DFT results

Crystal  Symmetry  Functional  Remark  Energy of formation [eV/atom]
orthorhombic Mo1 Ni2 Si8 W1  C222  WC  doubtful: it includes the strain energy of another functional's geometry  -0.08
monoclinic As2 Nb3 Sb2 Ta1  Cm  MACE-MPA-0 (machine-learned potential)  -  -0.34
monoclinic Ag1 Cu3 Rh2  Pm  RPBE  -  0.10
rhombohedral Al2 As3 Ga3 P2  R3m  MACE-MPA-0 (machine-learned potential)  -  -0.45
BiPb2TaO6  Fm-3m  DFT-PBE  -  -1.64
orthorhombic N5 Ta1 Ti4  Immm  SevenNet-0 (machine-learned potential)  -  -1.66
orthorhombic Nb1 Sb2 Ta1  Imm2  SevenNet-l3i5+D3(BJ) (machine-learned potential)  doubtful: it relaxed to a cell whose proportions differ from the given one's by over 8%  -0.10
HgZnSeTe  P3m1  WC  -  -0.30